First-principles data

When P substituting for Se in GeAsSe [Pnna] is calculated with HSE, the distance from the P atom to its nearest neighbour, Ge (charge +1) is 2.31 Å, the displacement of the P atom from the lattice site (charge +1) is 0.79 Å, the distance from the P atom to its nearest neighbour, Ge (charge 0) is 2.30 Å, the displacement of the P atom from the lattice site (charge 0) is 0.21 Å, the distance from the P atom to its nearest neighbour, Ge (charge -1) is 2.26 Å and the displacement of the P atom from the lattice site (charge -1) is 0.16 Å. We ran HSE on P substituting for O in rutile GeO<sub>2</sub> [P4<sub>2</sub>/mnm] and found that its distance from the P atom to its nearest neighbour, Ge (charge 0) is 2.14 Å, its displacement of the P atom from the lattice site (charge 0) is 0.32 Å, its distance from the P atom to its nearest neighbour, Ge (charge -1) is 2.12 Å and its displacement of the P atom from the lattice site (charge -1) is 0.56 Å.